1. Si2N2O (Cmc21), vanadium (V, which isn't a vacancy) on Si's site, in its lowest form at each charge: HSE06 (remark: not checked against measurements) relaxation volume in charge state 0 6.6 Å3
2. monoclinic ZrO2 (P21/c), Cl on O's site next to Sr on Zr's site, in its lowest form at each charge: HSE06 (remark: not checked against measurements) trace of the relaxation volume tensor for q = -2, E_F at the VBM 17.9 Å3, Ω_rel for q = -2 with E_F at the conduction-band minimum 19.0 Å3
3. wurtzite aluminum nitride (P63mc, hexagonal), vacancy–Sc complex (v_Al–Sc_Al), ground-state configuration in each charge state: DD-r²SCAN (remark: not checked against measurements) trace of the relaxation volume tensor for q = -3, E_F at the VBM 12.2 Å3, Ω_rel for q = -3 with E_F at the conduction-band minimum -8.9 Å3, dE_f/dε_∥ ((001) biaxial strain, tension positive, charge state -3, E_F = E_VBM) -797 meV/%, dE_f/dε for uniaxial stress ∥ [100] (ε > 0 in tension, q = -3, E_F = E_VBM, min. over orientations) -301 meV/%, formation energy change per unit tensile strain under [100] uniaxial stress, highest value over orientations, q = -3, E_F at the valence band maximum -275 meV/%
4. α-quartz silica, Mg–C complex (Mg_Si–C_O), ground-state configuration in each charge state: HSE06 (remark: depends on the cell's size; not checked against measurements) trace of the relaxation volume tensor for q = -1, E_F at the VBM -1.8 Å3, Ω_rel for q = -1 with E_F at the conduction-band minimum -18.7 Å3